Calculated properties

Within r²SCAN+rVV10, a free-standing (112) film of 8 cation layers cut from tetragonal (P42/nmc) Hf0.5Zr0.5O2 (indexed on a 3.6 × 3.6 × 5.2 Å cell, Hf and Zr in alternate planes, with 2 H2O taken up on each face per 37 Å² cell) (remark: not checked against measurements; it may have no barrier to the lower form; sensitive to the arrangement of H; only metastable) is found to have a cation interlayer relaxation Δd_7,8 vs. bulk (counted from the higher-E_vac surface) of -7.8 %.